Calculated properties

formula & space group & system & method & remark & result \\
\hline
4H-carborundum & - & defect pair of a P dopant on a Si site and the Si vacancy, most favourable atomic arrangement for each defect charge & r2SCAN meta-GGA & the spin is unsure; not checked against measurements & lowest principal value of the elastic dipole (positive if it expands the crystal) (charge 0) -1.6 eV; middle principal value of the elastic dipole (positive if it expands the crystal) (charge 0) -0.2 eV; highest principal value of the elastic dipole (positive if it expands the crystal) (charge 0) 1.1 eV \\
HfO2 & Pca21 & F on O's site next to Sr on Hf's site, in its lowest form at each charge & DD-r²SCAN & not checked against measurements & lowest principal value of the elastic dipole (positive if it expands the crystal) (charge -1, Fermi level at the valence band top) 15.2 eV; middle principal value of the elastic dipole (positive if it expands the crystal) (charge -1, Fermi level at the valence band top) 17.6 eV; highest principal value of the elastic dipole (positive if it expands the crystal) (charge -1, Fermi level at the valence band top) 25.0 eV \\
sapphire (aluminum(III) oxide) & - & defect pair of a Si dopant on an Al site and a Zr dopant on an Al site, most favourable atomic arrangement for each defect charge & DD-r²SCAN & the pair may not be bound; not checked against measurements & lowest principal value of the elastic dipole (positive if it expands the crystal) (charge +2, Fermi level at the valence band top) 10.0 eV; middle principal value of the elastic dipole (positive if it expands the crystal) (charge +2, Fermi level at the valence band top) 10.3 eV; highest principal value of the elastic dipole (positive if it expands the crystal) (charge +2, Fermi level at the valence band top) 21.6 eV \\
monoclinic ZrO2 & P21/c & C on O's site next to Mg on Zr's site, in its lowest form at each charge & r2SCAN meta-GGA & not checked against measurements & lowest principal value of the elastic dipole (positive if it expands the crystal) (charge +2, Fermi level at the valence band top) -2.2 eV; middle principal value of the elastic dipole (positive if it expands the crystal) (charge +2, Fermi level at the valence band top) 0.5 eV; highest principal value of the elastic dipole (positive if it expands the crystal) (charge +2, Fermi level at the valence band top) 3.8 eV \\